Simulation summary

When O9W2Y2 in P-1 is calculated with DFT (PBEsol), the static k value is 21.8.